Simulation summary

We ran r2SCAN on the Sr-Au-Ga compound Sr$_2$Au$_6$Ga$_3$ (R$\bar{3}$c) and found that its hexagonal lattice constant a is 8.484 angstrom and its lattice parameter c (hexagonal setting) is 21.912 angstrom.